First-principles data

| compound | symmetry | functional | remark | energy of mixing from WGe2 and WAl2 in the I4/mmm structure [meV/atom] |
|---|---|---|---|---|
| W2Al3Ge | Amm2 | TM | doubtful: it includes the strain energy of another functional's geometry | -30.72 |